DFT results

With RPA+ on HSE06's orbitals, we obtain for migration of the S_O–V_O pair in HfO2 (polar orthorhombic, doubly positive) (remark: this method missed its lab check) an E_m along [0 0 1] of 1.70 eV. Calculations on migration of the Al_Si–V_Si pair in SiC (4H, singly negative, unpaired electrons: 2) with HSE06 (remark: this method missed its lab check) yield a hopping barrier within the (0 0 1) plane of 5.40 eV. Calculations on interstitial Br diffusion in YOF (space group R-3m, no. 166) (rhombohedral, singly positive) with HSE06 yield a 3D migration energy barrier E_m of 1.97 eV. Calculations on interstitial Zr diffusion in ZnSe (doubly positive, unpaired electrons: 2) with RPA+ on HSE06's orbitals (remark: The search reached its limit of time before it had tried every likely hop, so a lower path is likelier than usual; If the spin changes on the way, to 0 unpaired electrons, the barrier in r2SCAN could be as low as 0.74 eV; If the spin changes on the way, to 0 unpaired electrons, the barrier in HSE06 could be as low as 0.90 eV; this method missed its lab check) yield an energy barrier for migration in three dimensions of 1.44 eV. With HSE06, we obtain for migration of the P_As–V_As pair in GaAs (singly negative) (remark: this method missed its lab check) an energy barrier for migration in three dimensions of 2.39 eV. Calculations on Mn migration by the interstitial mechanism in Ga2O3 (space group C2/m) (β-phase, charge +3, unpaired electrons: 4) with r2SCAN yield an E_m along [0 1 0] of 0.60 eV and an E_m (3D, upper bound) of 1.31 eV. With HSE06, we obtain for F vacancy diffusion in CaF2 (fluorite-type, singly positive) a migration energy for a single jump over the shortest distance (2.72 Å) of 0.26 eV. With r2SCAN, we obtain for interstitial In diffusion in BN (space group P63/mmc, no. 194) (hexagonal, singly positive) a barrier to migration along the (0 0 1) plane of 0.14 eV. Calculations on migration of the Se_Si–V_Si pair in Si (singly positive, unpaired electrons: 1) with HSE06 (remark: The lowest form's or the saddle's largest moves, in the smaller cell and then in HSE06, add up to over 0.8 Å, so HSE06's value is less sure) yield a 3D migration energy barrier E_m of 2.07 eV and an energy at the top of the highest solute-atom jump of 1.52 eV. Calculations on migration of the Mg_Ti–V_Ti pair in TiO2 (space group I41/amd, no. 141) (anatase, net charge -6) with r2SCAN (remark: The guest and the vacancy have formal charges of one sign, so they may repel, and be kept together only by the definition) yield an E_m along [0 1 0] of 2.08 eV, an energy at the top of the highest solute-atom jump of 1.94 eV and an E_m (3D, upper bound) of 2.38 eV. Calculations on interstitial C diffusion in Y3Al5O12 (garnet, doubly negative) with HSE06 (remark: this method missed its lab check) yield an energy barrier for migration in three dimensions of 1.39 eV. With HSE06 on a learned potential's paths, we obtain for Lu vacancy diffusion in Lu2O3 (space group Ia-3, no. 206) (ion charge: 3, path: the easiest) an E_m of 2.50 eV.